DFT (r2SCAN) run on Hf6NiGa2 (space group #189), ε_[0001] = -0.5%, uniaxial finished: unit cell dimension a = 7.706 Å, c-axis lattice parameter = 3.328 Å, density ρ = 12.32 g cm⁻³, mean distance to the closest neighbouring atom = 2.737 Å, minimum first-shell distance around Hf = 2.560 Å, maximum distance from Hf to its first-shell neighbors = 3.328 Å
PET-OMat-S (machine-learned potential) run on CuCo2Sn2 (space group #51) (remark: without LO-TO splitting) finished: maximum zone-center phonon frequency (no LO-TO splitting) = 275 1/cm
DFT (r2SCAN) run on HgInAsSe (space group #160) (remark: without LO-TO splitting) finished: maximum zone-center phonon frequency (no LO-TO splitting) = 216 1/cm
rev-vdW-DF2 run on W3VS7Te (space group #156), spins antiparallel between neighbouring (0001) planes finished: cell volume per atom = 18.6 Å³/atom